Calculated properties

Crystal	Space group	Case	Theory	Remark	Result	experimental value
LiTaO3	-	F migration by the interstitial mechanism, rhombohedral, charge -1	HSE06	this method missed its lab check	three-dimensional diffusion barrier 0.58 eV	-
vanadium (V)	Im$\bar{3}$m	(211) surface, terminated by half a layer of V, with V beneath	r2SCAN	-	vacuum work function 4.2 eV	V (Im-3m): work function = 4.11 eV (mean of literature values)
CuBS$_{1.25}$Se$_{0.75}$	I$\bar{4}$2d	randomly substituted solid solution	r2SCAN	-	mean B–S NN distance 1.96 Å; mean B–Se NN distance 2.08 Å	-
YCo2In	Pmma	(101) surface, ending in Y over Co	r2SCAN	-	vacuum work function 3.1 eV	-
BaAgSeF (100)	P4/nmm	BaAgSeF-terminated, with BaAgSeF beneath, from the bulk band edges	HSE06	-	ionization energy 4.5 eV	-
Na$_5$Nd$_4$Si$_4$O$_{16}$F	I$\bar{4}$	substitutional S impurity at the F site	r²SCAN with HSE06 band edges	further charges may be stable	emission linewidth at 300 K for electron capture by the 0 charge state 0.74 eV	-
Co2AuGe4	R-3m	(0001) surface, ending in Ge over Co	r2SCAN	-	surface energy 1.1 J m-2	-
Sc$_2$AlF$_9$ (10$\bar{1}$0)	P$\bar{3}$m1	terminated by half a layer of F, with AlF beneath, from the bulk band edges	r2SCAN	-	electron affinity χ 4.4 eV	-